Calculated properties

Ga vacancy near the interface of Al2O3 on GaN(0001), 4.2 Å into the GaN from interface 2 (N-face (000-1) GaN against Al2O3), site bonded to 4 N by HSE06 (remark: one site in one model; this method missed its lab check) → vertical CTL from q = -1 to q = -2 with respect to the GaN VBM 2.45 eV, relaxation energy after the vertical transition from charge -1 to -2 0.65 eV, vertical CTL from q = -2 to q = -1 with respect to the GaN VBM 1.23 eV, relaxation energy after the vertical transition from charge -2 to -1 0.57 eV, ΔQ = (Σ m_i ΔR_i²)^½ between charge states -1 and -2 1.8 amu^½ Å
In_Pd defect 1.9 Å below the Pd(100) surface by rev-vdW-DF2 (remark: this method missed its lab check on pure metals) → substitutional impurity formation energy (μ_In set by gaseous InH3 minus 3/2 H2, μ_Pd by bulk solid Pd) -4.12 eV, segregation energy E_seg with respect to the same type of site at a depth of 3.9 Å (negative if this site is favoured) -0.10 eV
reaction chain-C6* → 2 CCC* on Si-terminated PtSi(011) (axes b < a < c), chain-C6: a chain of bare carbon atoms by harmonic transition-state theory on optB88-vdW//rev-vdW-DF2 (remark: the same calculation in rev-vdW-DF2 missed its lab check on barriers; the surface itself rearranges) → log10 of the reverse rate coefficient in s⁻¹ per surface site at 300 °C, for unit coverages of the reacting species 7.7
Si(111), with one CH3 on each top Si atom, etch step (*Si)3Si(CH3) + H2O(g) → (*Si)2Si(CH3)(OH) + *SiH (H2O breaking the Si-Si back bond), 1.15 nm² cell by RPBE//r2SCAN+rVV10 (remark: not checked against measurements) → energy change on adsorption of the intact reactant (negative if bound) 0.03 eV, product energy relative to the separated reactants 1.58 eV
zircon-type O4SiZr, H_i by r2SCAN with HSE06 band edges (remark: a lower state may be missing) → maximum stable charge state 1 e, lower limit of the stable charge states -1 e
a-In-Ga-O (cation ratio In:Ga = 3:1), O atom (bonded to 2 In and 1 Ga; 3.20 Å from the defect) at an O vacancy (charge 0; the missing O was bonded to 1 In and 2 Ga; nearest metals Ga at 1.5 Å, In at 1.9 Å, Ga at 2.4 Å, Ga at 2.7 Å and Ga at 3.5 Å) by r²SCAN (remark: not checked against measurements; a learned potential made the glass; with the core hole its sign may differ) → initial-state ΔBE(O 1s) vs. the O mean in the defect-free film -0.38 eV, initial-state ΔBE(O 1s) vs. the same atom without the defect -0.11 eV
the reaction Ta(N(CH3)2)(NH)* → Ta(HN(CH3)2)N* on N-terminated ε-TaN(10-11) by r2SCAN+rVV10//rev-vdW-DF2 (remark: this method puts whole depositions too far uphill) → ΔE_r (each adsorbed species calculated separately) 0.43 eV
gas-phase dissociative electron attachment e⁻ + Ag(PMe3) → Ag⁻ + PMe3 by ωB97M-V//ωB97X-D3(BJ) (remark: not checked against measurements) → thermochemical onset at 0 K -0.63 eV